Simulation summary

When orthorhombic Cd₂Te₃Zn (No. 36) is calculated with r2SCAN+rVV10, the calculated density is 5.77 g/cm³, the energy above the convex hull of competing phases is 5 meV/atom and the cohesive energy E_c is 2.49 eV per atom.

When L-FMg₂N (gap: HSE06) is calculated with the Bethe-Salpeter equation (on r2SCAN's bands, from HSE06's gap), the first optically allowed excitonic transition energy (using the HSE06 bandgap) is 3.33 eV.

When hexagonal LaPt₂Si₂Sr (No. 187) is calculated with r²SCAN, the atomic volume is 22.8 Å³ per atom.

When tetragonal Ge₂Hf₂Pd (No. 139) (element: Ge) is calculated with a learned potential, harmonic, on a structure that the potential relaxed and DFT didn't, the MLIP-predicted lowest ω_opt(Γ) (< 0 if imaginary) is 71 cm⁻¹, the ω_max(Γ) (MLIP, no LO-TO splitting) is 265 cm⁻¹, the lowest vibrational wavenumber among modes that double the unit cell (machine-learned force field, negative when imaginary) is 19 cm⁻¹, the largest imaginary phonon frequency from a machine-learning potential (given as negative, 0 if none) is 0 cm⁻¹, the highest phonon frequency from a machine-learned interatomic potential is 302 cm⁻¹ and the average vibrational frequency calculated with a machine-learned force field is 131 cm⁻¹.

When Tl4SnS3 (I4cm) is calculated with r2SCAN+rVV10, the maximum electron or hole effective mass over all directions is 0.69 m₀.

When AlB2-type ScZn₂ is calculated with r2SCAN+rVV10, the atomic volume is 16.9 Å³ per atom.

When monoclinic I₃Tl (No. 12) is calculated with r2SCAN+rVV10, the E_f is -0.34 eV per atom.

We ran optB86b-vdW on orthorhombic HO₂Sc (No. 31) and found that its computed energy band gap is 4.45 eV.